Task: estimate the r²SCAN result for an O atom (bonded to 1 In, 2 Ga and 1 Zn at 1.86 to 2.25 Å) in amorphous In-Ga-Zn-O (In:Ga:Zn = 2:3:1) (quenched, defect-free, sample ID 1) (remark: such values missed their lab check; a learned potential made the glass).
Answer: quadrupole coupling C_Q of ¹⁷O -1.94 MHz and field-gradient asymmetry η 0.50

Task: estimate the HSE06-D3//r2SCAN+rVV10 result for N2H4 on 1 ML OH-capped 4H-SiC(0001) (one OH atop each top Si) (not dissociated, surface concentration 1.02E14 cm-2) (remark: not checked against measurements; an idealized termination).
Answer: adsorption energy (negative if bound) -0.57 eV

Q: What does transition-state theory on optB88-vdW//r2SCAN+rVV10 give for the reaction O-H* + MoO2Cl2 → O-MoO2Cl* + HCl at a full inhibitor layer of acetylacetone (enol) (bound by Hacac + OH* → C5H7O2* + H2O; 3.0 per nm²) on hydroxylated m-ZrO2(-111) surface (4.5 bridging OH/nm²) (A = 1.33 nm², P = 10 Pa) (remark: not checked against measurements; with estimated vibrations)?
A: The Arrhenius activation energy of the reaction from the adsorbed state (400 °C) is 1.12 eV, the log10 of the rate constant of the reaction from the adsorbed state in s⁻¹ (400 °C) is 4.9, the log10 of the reverse rate constant in s⁻¹ (400 °C) is 5.6, the Arrhenius activation energy of desorption of the gaseous product (400 °C) is 0.44 eV, the log10 of the rate constant of desorption of the gaseous product in s⁻¹ (400 °C) is 11.9 and the log10 of the reaction probability per collision (400 °C) is -8.4.

Q: What does B2GP-PLYP-D3(BJ)//ωB97X-D3(BJ) give for the gas-phase dissociative ionization e⁻ + LaBr3 → LaBr2⁺ + Br + 2 e⁻ (remark: not checked against measurements)?
A: The thermochemical threshold energy at 0 K is 10.57 eV.